At the HISS level, a (V_O + 2H) defect near the interface of orthorhombic Hf₀.₅Zr₀.₅O₂(100) on an amorphous SiO₂ layer (5.7 Å into the amorphous SiO2 from interface 1) (remark: one site in one model; the passivant doesn't stay bonded at the defect; includes a wider rearrangement of the stack; the same calculation in HSE06 missed its lab check) shows a transition level above valence band of orthorhombic Hf0.5Zr0.5O2 (+4/+2) of 1.16 eV.
According to TASK, an O vacancy with added H near the interface of orthorhombic Hf0.5Zr0.5O2(100) on amorphous Al2O3 (0.0 Å into the amorphous Al2O3 from interface 1) (remark: one site in one model; a metastable level in HSE06; the same calculation in HSE06 missed its lab check) has a transition level above valence band of orthorhombic Hf0.5Zr0.5O2 (+1/0) of 4.81 eV and a transition level above valence band of orthorhombic Hf0.5Zr0.5O2 (0/-1) of 4.57 eV.